Task: estimate the r²SCAN+rVV10 result for the Hg3Tl2S4(100) surface [No. 15] (terminated by TlS over S, from the bulk band edges).
Answer: conduction band minimum below the vacuum level 3.79 eV

Q: What does HSE give for the (100) surface of tetragonal perovskite TiSnO3 [P4mm] (ending in SnO over TiO2, from the bulk band edges)?
A: The conduction band minimum below the vacuum level is 2.84 eV.

Q: What does r²SCAN+rVV10 give for the Mg2CaSb2(0001) surface [No. 164] (terminated by Mg over Sb, from the bulk band edges)?
A: The conduction band minimum below the vacuum level is 2.66 eV.

Q: What does HSE give for the SnMgCu2Se4(110) surface [No. 82] (terminated by Se over CuMg, from the bulk band edges)?
A: The conduction band minimum below the vacuum level is 5.22 eV.

Q: What does r²SCAN give for the Ge7Si9(100) surface [No. 6] (terminated by Ge2Si2 over Ge2Si2, Ge2Si2 and GeSi3, from the bulk band edges)?
A: The conduction band minimum below the vacuum level is 4.14 eV.

Q: What does r²SCAN give for the (101) surface of LiNb3O8 [P21/c] (ending in 4 O over 4 O and LiNb3, from the bulk band edges)?
A: The conduction band minimum below the vacuum level is 5.20 eV.

Q: What does HSE give for the Bi2Ca2O5(100) surface [No. 2] (terminated by Bi over O, from the bulk band edges)?
A: The conduction band minimum below the vacuum level is 1.25 eV.

Q: What does HSE give for the (-111) surface of C12H36AgBiI12N4 [P-1] (ending in H (out of C2NH) over half a plane of C2H6I2, H, H, HI, C2N (out of C2NH) and C, from the bulk band edges)?
A: The conduction band minimum below the vacuum level is 2.72 eV.